Simulation summary

compound, space group, method, index of refraction, optical birefringence
silver mercury oxide Ag₂HgO₂, P4₃2₁2, "HSEsol, of the electrons alone, at long wavelengths", 2.483, 0.207
CaRh2O4, Pnma, "r2SCAN, of the electrons alone, at long wavelengths", 2.803, 0.181
CsAsF₄, P2₁, "r2SCAN, of the electrons alone, at long wavelengths", 1.468, 0.063
potassium zirconium tin fluoride KZrSnF₇, Pnma, "PBE0, of the electrons alone, at long wavelengths", 1.514, 0.060